| Compound | Space group | System | Method | Remark | Isotropic hyperfine constant a_iso of ¹³⁹La [MHz] | Anisotropic ¹³⁹La hyperfine coupling constant b (A∥ = a + 2b) [MHz] |
|---|---|---|---|---|---|---|
| hexagonal La₂O₃ | P-3m1 | Ni_La defect, charge 0, spin 3/2, about C3v symmetry, nucleus: La with 7 O at 2.34 to 2.74 Å, 3.34 Å from the atom with the most spin, mean of 3 alike | HSE06 hybrid DFT | hardly checked against measurements for such a metal; the isotropic part lacks core polarization | -1.63 | 0.32 |